Computed values

- freestanding GeO2 thin film with (110) surfaces and 4 cation layers derived from the orthorhombic α-PbO2-type structure (Pbcn), Miller indices referred to a 4.3 × 5.3 × 4.8 Å cell, 2 HF adsorbed per 33 Å² surface cell on each side: r²SCAN on r²SCAN+rVV10 geometries (remark: not checked against measurements; sensitive to the arrangement of H) vacuum-level difference ΔE_vac between the two sides (absolute value) 0.00 eV